Calculated properties

Formula; Symmetry; Method; Site magnetic moment (max.) [Bohr magnetons]; Js [T]; FM stabilisation energy against the most favourable competing order [meV per magnetic atom]
Mo3Fe7O18; Cmmm; r2SCAN+U; 3.93; 0.14; -195